Simulation summary

vanadium(III) oxychloride (VOCl) (Pmmn, No. 59) ((001) plane strained biaxially by -1.6%) was studied in vdW-DF2, where its total magnetic moment per atom equals 0.67 Bohr magnetons per atom.

Within PBE+D3(BJ), α-magnesium chloride (pressure: 2 GPa) is found to have a cell length a of 3.567 Å, a lattice parameter c of 16.77 Å, a mass density of 2.566 g/cc, an average nearest-neighbour interatomic distance of 2.476 Å, a distance from chlorine to the closest atom in its first coordination shell of 2.476 Å and a distance from Cl to its farthest first-shell neighbor of 2.476 Å. As measured, MgCl2 (R-3m) at ambient pressure has a = 3.632, c = 17.795 Å and a density of 2.33 g/cm³ (298 K).